When a (010) slab of VCoGe in Pnma (3.6 Å film) is calculated with r²SCAN, the work function Φ is 4.7 eV.

We ran r²SCAN on the (110) surface of Zr4Al in I4/m (14.9 Å film) and found that its work function Φ is 3.4 eV.

We ran r²SCAN on a (100) slab of Nb<sub>2</sub>W<sub>8</sub>Mo in C2/m (15.6 Å film) and found that its work function Φ is 3.8 eV.

When a (0001) slab of CoPt<sub>2</sub>Al<sub>4</sub> in R-3m (13.5 Å film) is calculated with DFT-LDA (remark: doubtful), the work function Φ is 4.4 eV.